DFT results

Crystal; System; Theory; Remark; Thermochemical onset at 0 K [eV]
gas-phase ion-pair formation e⁻ + SiCl2(NMe2)2 → SiCl2(NMe2)⁺ + NMe2⁻ + e⁻; -; r2SCAN-D4//ωB97X-D3(BJ); not checked against measurements; 10.14
gas-phase dissociative electron attachment e⁻ + SiH2Me → SiH2⁻ + CH3; -; r2SCAN-D4//ωB97X-D3(BJ); not checked against measurements; 1.54
the gas-phase dissociative ionization e⁻ + InMe2(OMe) → InMe2 + OCH3⁺ (rearranged) + 2 e⁻; -; r2SCAN-D4//ωB97X-D3(BJ); not checked against measurements; 10.59
appearance of H⁺ from gaseous HCOF under electron impact (co-products: FCO + 2 e⁻); -; CCSD(T)//ωB97X-D3(BJ); not checked against measurements; 17.90
electron-induced ion-pair dissociation of gaseous CF3OCF3 into CF3⁺ and CF3O⁻; parent molecule: bis(trifluoromethyl) ether; CCSD(T)//ωB97X-D3(BJ); not checked against measurements; 9.14
the gas-phase ion-pair formation e⁻ + IrH(CO)2 → IrH(CO)⁻ + CO⁺ + e⁻; -; PBE0-D3(BJ)//ωB97X-D3(BJ); "not checked against measurements; includes a large, rough spin-orbit shift"; 14.23
dissociative electron attachment to gas-phase WS2 yielding S⁻ and WS; -; CCSD(T)//ωB97X-D3(BJ); "not checked against measurements; a ground state's spin is unsure"; 3.02
gas-phase dissociative electron attachment e⁻ + 2-C5F8 → CF3CFCCCF3 + F⁻; parent molecule: octafluoro-2-pentyne; B2GP-PLYP-D3(BJ)//ωB97X-D3(BJ); not checked against measurements; 1.02
dissociative electron attachment to gas-phase SbH2Cl yielding Cl⁻ and SbH2; -; r2SCAN-D4//ωB97X-D3(BJ); not checked against measurements; -0.37
dissociative attachment of a free electron to AsO2Br (gas phase, products AsO2⁻ and Br); -; B2GP-PLYP-D3(BJ)//ωB97X-D3(BJ); not checked against measurements; -1.44
the gas-phase dissociative ionization e⁻ + n-Si4H10 → SiH3SiHSiH2SiH3 + H⁺ + 2 e⁻; parent molecule: tetrasilane; ωB97M-V//ωB97X-D3(BJ); not checked against measurements; 17.12
the gas-phase dissociative ionization e⁻ + Ru(CO)2(PF3) → Ru(CO)(PF3)⁺ + CO + 2 e⁻; -; r2SCAN-D4//ωB97X-D3(BJ); not checked against measurements; 9.32
gas-phase dissociative ionization e⁻ + InMeBr → InBr⁺ + CH3 + 2 e⁻; -; CCSD(T)//ωB97X-D3(BJ); not checked against measurements; 9.82
neutral loss of NH2 on electron ionization of gaseous SiH(NH2) (products: SiH⁺ + NH2 + 2 e⁻); -; PBE0-D3(BJ)//ωB97X-D3(BJ); not checked against measurements; 12.48
gas-phase DEA pathway of RuO(OH)2 with RuO(OH)⁻ as the ionic fragment and OH as the neutral fragment; -; CCSD(T)//ωB97X-D3(BJ); "not checked against measurements; some of this molecule's thresholds have a large triples correction; a ground state's spin is unsure"; 1.54
the gas-phase dissociative ionization e⁻ + GaCl2(OSiH3) → GaCl(OSiH3) + Cl⁺ + 2 e⁻; -; ωB97M-V//ωB97X-D3(BJ); not checked against measurements; 17.15
electron-impact cracking of GeF(OH) gas to Ge(OH)⁺ + F + 2e⁻; -; B2GP-PLYP-D3(BJ)//ωB97X-D3(BJ); not checked against measurements; 12.47
dissociative attachment of a free electron to SnF3(OH) (gas phase, products SnF2(OH)⁻ and F); -; CCSD(T)//ωB97X-D3(BJ); not checked against measurements; 0.97
the gas-phase dissociative electron attachment e⁻ + SiMe2F2 → SiMe2F⁻ + F; -; ωB97M-V//ωB97X-D3(BJ); not checked against measurements; 5.82
the gas-phase dissociative electron attachment e⁻ + MoCl2(NMe2) → MoCl(NMe2) + Cl⁻; -; B2GP-PLYP-D3(BJ)//ωB97X-D3(BJ); not checked against measurements; 0.85
the gas-phase dissociative ionization e⁻ + nOctSH → CH2CH2CH2CH2CH2CH2SH⁺ (rearranged) + C2H5 + 2 e⁻; parent molecule: 1-octanethiol; ωB97M-V//ωB97X-D3(BJ); not checked against measurements; 9.06
gas-phase dissociative ionization e⁻ + GaCpMe → GaMe⁺ + Cp + 2 e⁻; -; B2GP-PLYP-D3(BJ)//ωB97X-D3(BJ); not checked against measurements; 9.09
dissociative electron attachment to gas-phase PbF producing Pb⁻ and F; -; CCSD(T)//ωB97X-D3(BJ); not checked against measurements; 3.58
electron-impact cracking of PtCl3 gas to PtCl2⁺ + Cl + 2e⁻; -; CCSD(T)//ωB97X-D3(BJ); not checked against measurements; 12.42
gas-phase dissociative electron attachment e⁻ + GeMe3Br → GeMe2Br + CH3⁻; -; ωB97M-V//ωB97X-D3(BJ); not checked against measurements; 3.33
gas-phase dissociative attachment (e + GeCl(OH) → OH⁻ + GeCl); -; CCSD(T)//ωB97X-D3(BJ); not checked against measurements; 2.70
the gas-phase dissociative electron attachment e⁻ + Hdmamp → dmamp⁻ + H; parent molecule: 1-dimethylamino-2-methyl-2-propanol, dmamp: 1-dimethylamino-2-methyl-2-propoxyl radical; PBE0-D3(BJ)//ωB97X-D3(BJ); not checked against measurements; 2.48
appearance of Cl⁺ from gaseous MoCl5 under electron impact (co-products: MoCl4 + 2 e⁻); -; r2SCAN-D4//ωB97X-D3(BJ); not checked against measurements; 15.10
electron-impact cracking of TeF5 gas to TeF4⁺ + F + 2e⁻; -; CCSD(T)//ωB97X-D3(BJ); not checked against measurements; 13.94
dissociative attachment of a free electron to ZrO(OH)2 (gas phase, products Zr(OH)2⁻ and O); -; ωB97M-V//ωB97X-D3(BJ); not checked against measurements; 6.86
gas-phase dissociative electron attachment e⁻ + AlCl2(NHtBu) → AlCl(NHtBu)⁻ + Cl; -; r2SCAN-D4//ωB97X-D3(BJ); not checked against measurements; 3.46
appearance of F⁺ from gaseous AlHFCl under electron impact (co-products: AlHCl + 2 e⁻); -; r2SCAN-D4//ωB97X-D3(BJ); not checked against measurements; 24.10